Calculated properties

* gas-phase reaction WCl4(NH2)2 → WCl3(NH2)2 + Cl: CCSD(T)//PBE0-D3(BJ) DH_298 (bond dissociation enthalpy) 210.5 kJ mol⁻¹
* amorphous Si3N4 with 4.3 NH2 and 4.3 NH per nm², reaction N-H* + Ru(EtCp)2 → N-Ru(EtCp)* + EtCpH (Ru(EtCp)2 = bis(ethylcyclopentadienyl)ruthenium) at a full inhibitor layer of hexafluoroacetylacetone (enol) (bound by Hhfac + NH2* → C5HO2F6* + NH3; 1.7 per nm²), less one molecule per cell,, 1.16 nm² cell: optB88-vdW//r²SCAN+rVV10 (remark: not checked against measurements; its edge-sharing tetrahedra may be unusually reactive; one patch of a glass that a learned potential made; the slab has a lower form) TS energy relative to separated reactants 1.03 eV, reaction barrier from the adsorbed state 2.52 eV, increase in TS energy caused by the inhibitor, relative to the uninhibited surface, each at its best site -0.27 eV, reaction energy to the adsorbed products, relative to the separated reactants 0.12 eV, ΔEr for non-interacting reactants going to non-interacting products 1.60 eV
* densified amorphous SiO2, one HCl molecule, at one cell's lowest site, centred 2.78 Å from the nearest atom of the undisturbed glass, closest contact H to O 1.84 Å: PBE0-D3(BJ) on r²SCAN+rVV10 geometries (remark: not checked against measurements; the glass is a bond-switching model; for the intact gas, which may also react with the glass) solution energy E_sol (gas-phase reference, negative = bound) 0.05 eV
* atomic H adsorbed on GaN(10-10), with one NH2 on each top Ga and one H on each top N, coverage of 1.01 × 10¹⁴ cm⁻²: rev-vdW-DF2//r²SCAN+rVV10 (remark: not checked against measurements; a self-trapped state could be lower; the gap nearly closes, so it's sensitive to the cell and method) adsorption energy, negative when adsorption is favourable -1.53 eV, adsorption energy E_ads, with ½ E(H2) as the adsorbate reference 0.90 eV
* gaseous AlBr3, name: aluminium tribromide: ωB97M-V without VV10//ωB97X-D3(BJ) (remark: not checked against measurements) static isotropic electronic polarizability α_iso 13.0 Å^3
* In-Zn-O in the amorphous phase (In:Zn at. ratio 5:1), O atom (bonded to 4 In; 3.49 Å from the defect) at interstitial H (charge -1; as a hydroxyl; nearest metals In at 2.6 Å, In at 2.7 Å, In at 2.8 Å, In at 2.9 Å and In at 2.9 Å): r2SCAN (remark: such values missed their lab check; a learned potential made the glass; it may ionize in a larger cell; metals trap two of the electrons, and in HSE06 such forms are almost never as stable as charge +1; includes a lasting rearrangement of the glass) C_Q (e²qQ/h) of ¹⁷O 1.00 MHz, asymmetry parameter of the nuclear quadrupole interaction 0.08
* ZrO2 (tetragonal, P42/nmc) with [Sr] = 6.25% of cation sites, compensating [V_O] = 3.12% of O sites and the dopants filling consecutive cation planes normal to the FE-phase b axis one by one, Zr30Sr2O62 periodic cell, no epitaxial constraint, relaxed lattice: PBEsol (remark: not checked against measurements) mean high-frequency relative permittivity 5.43
* LuPdIn in P-62m: RPBE lattice parameter along the a axis 7.782 Å, lattice parameter c 3.7774 Å [experimental value: a = 7.629, c = 3.684 Å (Fe2P type)]
* wurtzite BeO in P6_3mc, P substituting for O (P(O)), RTA solution at 300 K, charge-neutral centers with 1 unpaired electron, N_def = 1×10^20 cm^-3: r²SCAN + T-matrix and Boltzmann transport (remark: this method missed its lab check; leaves out scattering by the defect's spin or reorientation; the change in the bonds probably reaches beyond the atoms calculated) frequency below which phonons carry 50% of the heat 10 THz, phonon mean free path at 50% cumulative thermal conductivity 37 nm
* rutile SnO2 in P42/mnm, Zn on Sn's site, in its lowest form at each charge: HSEsol (remark: not checked against measurements) lowest diagonal component of the elastic dipole tensor in its principal axes, for charge state -2 and a Fermi level at the valence band edge (positive if it swells the crystal) 1.5 eV, second-largest principal value of the elastic dipole tensor Pij at q = -2 with the Fermi level at the valence band edge (positive sign for expansion) 1.7 eV, elastic dipole tensor, max. principal value (q = -2, EF at VBM, > 0 for expansion) 5.5 eV
* the gas-phase dissociative ionization e⁻ + ZrF4(NMe3) → ZrF4 + NMe3⁺ + 2 e⁻: ωB97M-V//ωB97X-D3(BJ) (remark: not checked against measurements) thermochemical onset at 0 K 8.89 eV
* bond scission of adsorbed CH3C(CH2)CC(CH2)CH3 that gives CH3C(CH)CC(CH2)CH3* and H* on ruthenium (10-11): rev-vdW-DF2 transition-state C–H bond length for the bond being broken 1.58 Å, absolute value of the transition-state imaginary frequency, frozen slab 833 1/cm, net Bader charge on the adsorbate in the activated complex -0.76 e, ZPE correction to the forward barrier -0.11 eV
* cubic diamond (C), diffusion of interstitial Co, path: the lowest for long-range travel, charge 0: HSE06 migration energy ΔEm 0.49 eV
* Ti5Si3 in P6_3/mcm, diffusion of interstitial Ni: r2SCAN (remark: not checked against measurements) Em along [001] 0.37 eV, migration barrier in all three dimensions 2.43 eV, highest saddle-point energy along the Ni diffusion path relative to bulk Ni 0.82 eV
* gaseous furan: ωB97M-V without VV10//ωB97X-D3(BJ) permanent dipole moment (PDM) 0.64 D, static isotropic electronic polarizability α_iso 7.20 Å^3
* an isolated pair of neutral Kr and Sb atoms, lowest electronic state found, positive if the Sb end is positive: scalar-relativistic r²SCAN dipole at 1.3 Å internuclear separation -4.65 D, dipole at 1.4 Å internuclear separation -4.75 D, dipole at 1.5 Å internuclear separation -4.76 D, dipole at 1.6 Å internuclear separation -4.70 D, dipole at 1.8 Å internuclear separation -4.43 D, dipole at 2 Å internuclear separation -4.02 D
* an isolated pair of neutral V and Se atoms, lowest electronic state found, head-on collision, by centre-of-mass energy: scalar-relativistic CCSD(T) (remark: not checked against measurements) classical turning point at 1 eV 1.696 Å, classical turning point at 3 eV 1.634 Å, classical turning point at 10 eV 1.489 Å, classical turning point at 100 eV 1.024 Å, classical turning point at 300 eV 0.784 Å, classical turning point at 1000 eV 0.543 Å
* dissociative ionization of gaseous Pt(OAc)2 to Pt(OAc)⁺ + OAc + 2e⁻ by electron impact: ωB97M-V//ωB97X-D3(BJ) (remark: not checked against measurements) thermochemical onset at 0 K 12.83 eV
* baddeleyite-type HfO2, H–Al defect pair (H(i)–Al(Hf)), charge 0, atom: O with 3 Hf at 2.05 to 2.11 Å, 2.9 Å from the defect: HSE06 ΔSCF on r²SCAN geometries (remark: such values missed their lab check) O 1s core-level shift relative to the same site in the perfect crystal -0.66 eV, O 1s core-level binding energy shift relative to the average over O sites in the perfect crystal -0.40 eV
* one Cs atom on free-standing monolayer h-BN with a 21.8° tilt boundary of pentagons and heptagons, with B-B bonds, at the transition state for passing through: r²SCAN+rVV10 z coordinate relative to the sheet's mid-plane -0.21 Å, Bader partial charge of cesium 0.79 e, Hirshfeld spin moment of Cs 0.11 Bohr magnetons, net spin moment 1 Bohr magnetons, shortest Cs-B distance 2.49 Å, shortest Cs-N distance 2.58 Å
* amorphous Ta2O5 with 4.7 OH/nm², reaction O-H* + Hf(MeCp)2Me(OMe) → O-Hf(MeCp)2Me* + MeOH (Hf(MeCp)2Me(OMe) = methoxo(methyl)bis(methylcyclopentadienyl)hafnium), 1.27 nm² of surface per supercell: optB88-vdW//r²SCAN+rVV10 (remark: not checked against measurements; one patch of a glass that a learned potential made; the slab has a lower form) reaction energy to the adsorbed products, relative to the separated reactants -1.45 eV, ΔEr for non-interacting reactants going to non-interacting products -1.27 eV, desorption energy E_des of the gas-phase product 0.18 eV
* zero-bias MIM junction of FE Hf0.5Zr0.5O2(001) (Pca2_1) with Pt(111) on both sides, 8-cation-layer film, cation-ordered, fcc Pt electrodes strained to the film's lattice, monodomain, sharp interfaces, polarization referenced to the cubic fluorite phase: PBEsol in Quantum ESPRESSO on r²SCAN+rVV10 geometries (remark: the same calculation in HSE06 missed its lab check; the electrode is strained by up to 5.7%; an electrode reconstructed) n-type Schottky barrier with polarisation pointing away from the interface 2.47 eV, φBn at the interface where P points from the film into the electrode 2.60 eV, hole Schottky barrier height with polarization pointing away from the interface 1.57 eV, EF − EV at the interface that the polarisation points towards 1.44 eV
* scandium-doped wurtzite GaN (8.33% of cation sites), no applied stress, one SQS realization with cell contents Ga44Sc4N48, uniformly poled (one domain): HSE06 (remark: not checked against measurements) C11 343 GPa, C12 135 GPa, C13 106 GPa, C33 353 GPa, C44 94 GPa
* the reactant complex of the gas-phase ligand exchange Ru(EtCp)2 + AlH3 → RuH(EtCp) + AlH2(EtCp), singlet: ωB97X-D3(BJ) distance between the Al and C atoms that become bonded in the reaction 2.37 Å, Al-C MBO (bond formed on reaction) 0.34
* abstraction reaction MoOCl4 + H → MoOCl3 + HCl in the gas phase: r²SCAN-D4//ωB97X-D3(BJ) (remark: the same calculation in ωB97M-V missed its lab check on transition metals' reaction enthalpies) enthalpy change from reactants to products at 298 K -194.6 kJ mol⁻¹
* atomic hydrogen incorporated interstitially just below the (110)-oriented Mo surface, most stable subsurface site within 2.15 Å of the surface, 1.8 H per nm²: r²SCAN+rVV10 on rescaled rev-vdW-DF2 geometries (remark: the same calculation in rev-vdW-DF2 missed its lab check on pure metals) absorption energy of H relative to ½ H2(g) (negative = exothermic) 0.69 eV, relative energy vs. surface H 1.50 eV
* SiI2CH2CHCH2(ads) → SiICH2CHCH2(ads) + I(ads) on Si-terminated IrSi(011) (axes b < a < c): harmonic transition-state theory on rev-vdW-DF2 (remark: this method missed its lab check on barriers; the saddle has no imaginary mode on a rigid slab) decadic logarithm of the forward rate coefficient in s⁻¹ at 200 °C 11.4, decadic logarithm of the forward rate coefficient in s⁻¹ at 300 °C 11.6, decadic logarithm of the forward rate coefficient in s⁻¹ at 400 °C 11.7, log10 of the reverse reaction rate per site in s⁻¹ at unit coverages and 300 °C 6.2
* Ga-Zn-O in the amorphous phase (Ga:Zn at. ratio 1:1), H atom (neighbours Zn at 1.68 Å (which has 5 O); nearest O at 2.38 and 2.49 Å) with the most spin in its sphere at interstitial H (charge 0; as H on metal; nearest metals Zn at 1.7 Å, Zn at 2.4 Å, Ga at 2.6 Å, Zn at 2.9 Å and Ga at 3.0 Å): LAK on r²SCAN geometries (remark: a learned potential made the glass; this form is never the stable one in HSE06) atomic s spin population ρs in the PAW sphere 0.236 electrons
* interstitial F in amorphous Ga-Zn oxide (Ga:Zn = 1:5), at a site where it rests at charge -1 as a fluoride ion, with F bonded to Zn at 1.95 Å, Zn at 2.02 Å, Zn at 2.21 Å, Fermi level at the conduction band minimum, against ½F2: HSE06 (remark: a learned potential made the glass; not checked against measurements; one site in one model) defect formation energy, q = -1 -3.88 eV
* amorphous Al2O3 with 7.2 OH/nm², reaction C2H5O* + H* → EtOH at a full inhibitor layer of ethanol (bound by EtOH + OH* → C2H5O* + H2O; 5.4 per nm²), 1.11 nm² of surface per supercell: transition-state theory on ωB97M-V//r²SCAN+rVV10 (remark: r2SCAN+rVV10 missed its lab check on layers' densities and losses; one patch of a glass that a learned potential made; the slab has a lower form) Arrhenius activation energy for the forward reaction (250 °C) 0.30 eV, common logarithm of the forward-reaction rate coefficient in s⁻¹ at 250 °C 10.0, log10 of the back-reaction rate constant in s⁻¹ at 250 °C 10.1, Ea for desorption of the gaseous product (Arrhenius, 250 °C) 0.77 eV, lg(k_des/s⁻¹) for gaseous product desorption, T = 250 °C 9.5
* zircon (ZrSiO4), P substituting for Si (P(Si)), lowest-energy configuration for each charge state: HSE06 (remark: not checked against measurements) lowest diagonal component of the elastic dipole tensor in its principal axes, for charge state +1 and a Fermi level at the valence band edge (positive if it swells the crystal) -5.5 eV, second-largest principal value of the elastic dipole tensor Pij at q = +1 with the Fermi level at the valence band edge (positive sign for expansion) -1.5 eV, elastic dipole tensor, max. principal value (q = +1, EF at VBM, > 0 for expansion) -1.5 eV
* the gas-phase dissociative ionization e⁻ + ScMe → Sc⁺ + CH3 + 2 e⁻: B2GP-PLYP-D3(BJ)//ωB97X-D3(BJ) (remark: not checked against measurements) thermochemical onset at 0 K 8.65 eV